According to GFN1-xTB (tight binding), GeSi4C5 (space group No. 156) has a mean electron mass of 0.70 m_e.
At the r2SCAN meta-GGA level, BeCdZn2Se4 (space group Pmm2) shows a mean electron mass of 0.15 m_e.
According to rMGGAC, Na2LiAsSe4 (space group No. 82) has a mean electron mass of 0.68 m_e.
At the r2SCAN meta-GGA level, CdGaAlSSe3 (space group No. 1) shows a mean electron mass of 0.21 m_e.